Crystal & Symmetry & Case & Theory & Remark & Result \\
\hline
an As dangling bond (backed by three Ga) with added OH near the interface of HfO2 on GaAs(110) & - & 1.1 Å into the GaAs from interface 2, the lower (110) face of GaAs against HfO2 & TASK & one site in one model; a lower structure may be missing; the passivant doesn't stay bonded at the defect; the defect moves or rebonds away from this site; its depth differs with its charge; the same calculation in HSE06 missed its lab check & transition level above valence band of GaAs (-1/-2) 0.22 eV \\
carbon-doped oxide (SiCOH) with one CH3 per Si (amorphous Si$_{22}$C$_{22}$O$_{33}$H$_{66}$ model) & - & reaction Si-CH3 + HBr → Si-Br + CH4 of one molecule with one Si-CH3 bond, averaged over 3 representative bonds & rev-vdW-DF2 on r2SCAN+rVV10 geometries & barely checked against measurements; the glass is a bond-switching model; probably about 0.2 eV too low, to judge by coupled cluster on molecules & transition-state energy (relative to the free gas and the empty glass) 1.56 eV; activation barrier (from the molecule's lowest state beside the bond) 1.78 eV \\
ferroelectric orthorhombic HfO$_{2}$ & - & Mg$_\text{Hf}$-Si$_\text{Hf}$ complex, charge -3, spin 1/2, about C1 symmetry, nucleus: O with 1 Si at 1.67 Å, 1 Mg at 2.11 Å and 1 Hf at 2.14 Å, 1.67 Å from the atom with the most spin & r2SCAN on HSE06 geometries & the electron may be partly the host's own & net spin on the atom (in its Voronoi cell) 0.055 electrons \\
O vacancy near the interface of SiO$_{2}$ on 4H-SiC, polar (0001)/(000-1) faces & - & 3.5 Å into the amorphous SiO2 from interface 1, the Si face, (0001), of 4H-SiC against SiO2, total charge 0, reaction: Si-Si + HF → Si-F + H-Si & HISS & one path at one site in one model; only one step of a longer route, starting from an intermediate; not checked against measurements & forward barrier 0.87 eV; reverse barrier 3.75 eV; reaction energy (final less initial state) -2.88 eV \\
the reaction IrCl(CO)3* → IrCl(CO)2* + CO* on Al/Ir-terminated IrAl(110) precovered with 15.6 Ir per nm² & - & 1.02 nm² cell & r2SCAN+rVV10//rev-vdW-DF2 & the same calculation in rev-vdW-DF2 missed its lab check on clean surfaces' barriers; it may split as it lands; the barrier may be far too high, as the path may not begin at the reactant's lowest pose & activation barrier from the adsorbed reactant 0.77 eV \\
MoPt2-type WPt$_{2}$ & - & - & RPBE & not checked against measurements & ballistic conductance per area (across the (001) plane) 0.509 ×10¹⁵ S/m²; ballistic conductance per area (across the (100) plane) 1.17 ×10¹⁵ S/m²; ballistic conductance per area (across the (010) plane) 0.717 ×10¹⁵ S/m²; ballistic conductance per area (across the (110) plane) 1.03 ×10¹⁵ S/m²; ballistic conductance per area (across the (101) plane) 1.12 ×10¹⁵ S/m²; ballistic conductance per area (across the (011) plane) 0.680 ×10¹⁵ S/m² \\
bixbyite In$_{2}$O$_{3}$ & - & Hg$_\text{In}$, charge 0, spin 1/2, on the In site with 6 O at a mean 2.19 Å, about C2 symmetry, nucleus: In with 6 O at 2.11 to 2.22 Å, 4.17 Å from the atom with the most spin, mean of 2 alike & HSE06 & - & quadrupole coupling eQVzz/h of ¹¹⁵In 158 MHz; field-gradient asymmetry η 0.62; net spin on the atom (in its Voronoi cell) -0.001 electrons; net s spin on the atom (in its PAW sphere) -0.001 electrons; net p spin on the atom (in its PAW sphere) -0.001 electrons \\
4H-SiC & P63mc & Sc on Si's site next to interstitial C, in its lowest form at each charge & HSE06 & not checked against measurements & lowest principal value of the elastic dipole (positive if it expands the crystal) (charge -1, Fermi level at the valence band top) 16.8 eV; middle principal value of the elastic dipole (positive if it expands the crystal) (charge -1, Fermi level at the valence band top) 25.6 eV; highest principal value of the elastic dipole (positive if it expands the crystal) (charge -1, Fermi level at the valence band top) 42.6 eV \\
cubic Y$_{2}$O$_{3}$ & Ia$\bar{3}$, no. 206 & O$_\text{i}$, net magnetization 1 μB (q = +1), 0 μB (q = 0) & HSE06 & such energies were too low in their lab check & vertical emission energy if radiative (electron capture at charge +1) 3.25 eV \\
surface reaction HCOOH* → CHOH* + O* over Rh(211) in the presence of 1.7 adsorbed acac groups per nm² & - & 1.78 nm² cell, acac: acetylacetonate & harmonic transition-state theory on optB88-vdW//rev-vdW-DF2 & the same calculation in rev-vdW-DF2 missed its lab check on clean surfaces' barriers; any barrier to entering the layer is left out & log10 of the reaction probability per collision from the gas (300 °C, if the layer doesn't block it) -4.5 \\
reaction Ni(dmap)2* → Ni(CH3N(CH3)CH2C(CH3)O)(dmap)* + H* on Ni(111) & - & dmap: 1-dimethylamino-2-propoxide & optB88-vdW//rev-vdW-DF2 & this method puts whole depositions too far uphill & reaction energy (each species adsorbed separately) -0.31 eV \\
the reaction Ti(N(CH3)2)2Cl2* → Ti(N(CH3)2)Cl2* + N(CH3)2* on Al-terminated γ-TiAl(110) precovered with 6.6 H per nm² & - & 1.37 nm² cell & harmonic transition-state theory on RPBE//rev-vdW-DF2 & counts from the reactant's rearranged layer; may be too fast, as any rise to the separated fragments isn't counted & log10 of the reaction probability per collision from the gas (300 °C, if the layer doesn't block it) -9.2 \\
a-InGaZnO (In:Ga:Zn = 5:1:3) & - & O atom (bonded to 1 Ga and 3 Zn; 2.57 Å from the defect) at interstitial H (charge -1; as H on metal; nearest metals Zn at 1.7 Å, In at 1.9 Å, Zn at 2.5 Å, Ga at 2.9 Å and In at 3.2 Å) & LAK on r2SCAN geometries & such values missed their lab check; a learned potential made the glass; usually not the lowest form at this charge & quadrupole coupling C_Q of ¹⁷O 2.26 MHz \\
F2 adsorbed on bare TiN(111), ending in Ti & - & coverage 1.08 per nm², reacted: split into 2 × F (on Ti), 1 F-F bond opened & r2SCAN+rVV10 & the slab's magnetism is unchecked; the slab's magnetism is probably much exaggerated & shortest bond from adsorbate F to surface Ti 2.10 Å \\
perovskite (CaTiO$_{3}$)_8 containing 1 Ca-site Sr and 1 Ti-site Hf & - & single quasi-random supercell, zero stress & LDA & not checked against measurements; the perovskite cell's tilts and polarity may come from its cation order & energy relative to 0.875 perovskite CaTiO3 + 0.125 perovskite SrHfO3 60.5 meV per formula unit \\
monoclinic ZrO$_{2}$ & P2$_{1}$/c, no. 14 & Zr$_\text{i}$, net magnetization 0 μB (q = +4), 1 μB (q = +3) & HISS & an unsure charge correction; this method missed its lab check & transition level above valence band (+4/+3) 3.51 eV; transition level below conduction band (+4/+3) 2.62 eV \\